Calculations on orthorhombic Ga2CrPuO8 (space group Cmmm, no. 65) with DFT-r2SCAN yield a size of the spin moment per chromium atom with spin-orbit interaction included of 1.67 μ_B, a size of the spin moment per plutonium atom with spin-orbit interaction included of 2.06 μ_B and a total spin moment (SOC included) of 3.89 μB per formula unit.